We ran RPBE against the same mixture on trigonal Mg5PbBi2 (P-3m1) (compare: mixture) and found that its E_RPBE(compound) − E_RPBE(competing-phase mixture) is 24 meV/atom.
We ran RPBE against the same mixture on tetragonal Sr3Ta5O15 (P4/mmm) (compare: mixture) and found that its E_RPBE(compound) − E_RPBE(competing-phase mixture) is 30 meV/atom.
When tetragonal FeAl3 (P4_2/mnm) (compare: mixture) is calculated with RPBE against the same mixture, the E_RPBE(compound) − E_RPBE(competing-phase mixture) is -22 meV/atom.
When K2BaSiO4 (I4/mcm) (compare: mixture) is calculated with RPBE against the same mixture, the E_RPBE(compound) − E_RPBE(competing-phase mixture) is 60 meV/atom.
When Ta7Ni7B2P5 (Amm2) (compare: mixture) is calculated with RPBE against the same mixture, the E_RPBE(compound) − E_RPBE(competing-phase mixture) is 30 meV/atom.
When cubic CsRbO (F-43m) (compare: mixture) is calculated with RPBE against the same mixture, the E_RPBE(compound) − E_RPBE(competing-phase mixture) is 73 meV/atom.
When triclinic Li2Fe4S7 (P1) (compare: mixture) is calculated with RPBE against the same mixture, the E_RPBE(compound) − E_RPBE(competing-phase mixture) is 44 meV/atom.
When rhombohedral LiOCN (R3m) (compare: mixture) is calculated with RPBE against the same mixture, the E_RPBE(compound) − E_RPBE(competing-phase mixture) is 117 meV/atom.
We ran RPBE against the same mixture on hexagonal LaRh3B2 (P6/mmm) (compare: mixture) and found that its E_RPBE(compound) − E_RPBE(competing-phase mixture) is 21 meV/atom.
When Ti3O5 (C2/m) (compare: mixture) is calculated with RPBE against the same mixture, the E_RPBE(compound) − E_RPBE(competing-phase mixture) is 5 meV/atom.
When tetragonal NaIn2PS2 (I-4m2) (compare: mixture) is calculated with RPBE against the same mixture, the E_RPBE(compound) − E_RPBE(competing-phase mixture) is -10 meV/atom.
We ran RPBE against the same mixture on barite-type KClO4 (compare: mixture) and found that its E_RPBE(compound) − E_RPBE(competing-phase mixture) is 162 meV/atom.
We ran RPBE against the same mixture on NaTiO(BO3) (P-6c2) (compare: mixture) and found that its E_RPBE(compound) − E_RPBE(competing-phase mixture) is 28 meV/atom.
We ran RPBE against the same mixture on monoclinic Ba3MoO6 (P2_1/c) (compare: mixture) and found that its E_RPBE(compound) − E_RPBE(competing-phase mixture) is 32 meV/atom.
When hexagonal PdCuSn (P6_3/mmc) (compare: mixture) is calculated with RPBE against the same mixture, the E_RPBE(compound) − E_RPBE(competing-phase mixture) is 135 meV/atom.
When rhombohedral Li4In (R-3m) (compare: mixture) is calculated with RPBE against the same mixture, the E_RPBE(compound) − E_RPBE(competing-phase mixture) is 2 meV/atom.
We ran RPBE against the same mixture on monoclinic MgBe3SiC3 (P2_1/m) (compare: mixture) and found that its E_RPBE(compound) − E_RPBE(competing-phase mixture) is 85 meV/atom.
We ran RPBE against the same mixture on tetragonal BaMnON (P4/nmm) (compare: mixture) and found that its E_RPBE(compound) − E_RPBE(competing-phase mixture) is 10 meV/atom.
We ran RPBE against the same mixture on hexagonal KBe4SbO7 (P6_3mc) (compare: mixture) and found that its E_RPBE(compound) − E_RPBE(competing-phase mixture) is 11 meV/atom.
When tetragonal YFe2B2 (I4/mmm) (compare: mixture) is calculated with RPBE against the same mixture, the E_RPBE(compound) − E_RPBE(competing-phase mixture) is -48 meV/atom.
We ran RPBE against the same mixture on trigonal SrBe2CrN4 (P31c) (compare: mixture) and found that its E_RPBE(compound) − E_RPBE(competing-phase mixture) is 41 meV/atom.
When orthorhombic KNb3O8 (Cmcm) (compare: mixture) is calculated with RPBE against the same mixture, the E_RPBE(compound) − E_RPBE(competing-phase mixture) is -47 meV/atom.
We ran RPBE against the same mixture on monoclinic Cu2IrO3 (C2/m) (compare: mixture) and found that its E_RPBE(compound) − E_RPBE(competing-phase mixture) is 92 meV/atom.
We ran RPBE against the same mixture on orthorhombic GeF2 (P2_12_12_1) (compare: mixture) and found that its E_RPBE(compound) − E_RPBE(competing-phase mixture) is -89 meV/atom.